First-principles data

ordered In₀.₇₅Ga₀.₂₅Sb (P3m1), +4.5% isotropic strain within the (0001) plane by DFT-PBEsol (remark: doubtful) -> density of electronic states g(E) within roughly 0.2 eV on either side of the Fermi level 0.068 states/eV per atom, E(ε) − E(0) 35.66 meV atom⁻¹
IrKO₄Sc (I4mm) by DFT-PBE -> density of electronic states g(E) within roughly 0.2 eV on either side of the Fermi level 0.645 states/eV per atom